DFT results

Calculations on MoSi2 on BP(110) with r²SCAN with HSE06 band edges (remark: this method failed a lab check: a barrier's change between two contacts on one III–V crystal; this method failed a lab check: a barrier's change between two nitrides or other such compounds on Si or Ge) yield an electron barrier of 1.53 eV and a hole barrier of 0.419 eV.